formula, symmetry, case, functional, remark, result
tetragonal Ti3Si, I4/mmm, on the lattice of Ti3Ge, MS2, -, theoretical band gap 0.00 eV
monoclinic SnCu2Rh, C2/m, -, HISS, -, volume 14.3 Å^3/atom
trigonal ZnBa2F6, P-3m1, +0.75% uniaxial strain along [0001], N12, -, direction-averaged optical dielectric constant 2.552; mean long-wavelength refractive index 1.597; birefringence Δn (ne − no) -0.003
orthorhombic NbTaGa2O8, Cmmm, -, LC-ωPBE, -, theoretical minimum direct band gap 8.875 eV
monoclinic Pb5SeTe4, C2/m, +1% biaxial strain in the (010) plane, GFN1-xTB (tight binding), -, strain-induced change in total energy 3.157 meV atom⁻¹; average in-plane stress (tensile positive) 1.703 GPa
rhombohedral Cu3Mg2S4Te, R3m, -1.5% uniaxial strain along [0001], r2SCAN, without LO-TO splitting, highest optical phonon frequency at Γ 408 cm-1
orthorhombic CaRa3O4, Cmmm, -, optB86b-vdW, -, formation energy -2.61 eV/atom
Hg7S4Te3, R3m, -, PBEsol, -, bulk modulus B0 49 GPa